Simulation summary

Ba2PTaO6 (P4/mmm) by SevenNet-0 (machine-learned potential) (remark: doubtful: it relaxed to a cell whose proportions differ from the given one's by over 8%; without LO-TO splitting) → highest phonon wavenumber at q = 0 (without LO–TO splitting) 630 cm^-1
ordered BaHf0.5Zr0.5O3 (P4/mmm), -2.4% isotropic strain within the (110) plane by SCAN → volume 14.1 Å³ per atom
Sn4C3Ge (P3m1) by rev-vdW-DF2 → average DOS within approximately ±0.2 eV of the Fermi level 0.236 states/eV per atom
BiAsPI (P3m1), constrained to the BiSbPI lattice by PBE+D3(BJ) → average distance from each atom to its closest neighbor 2.864 Å, mean radius of the first coordination shell around the arsenic site 2.721 Å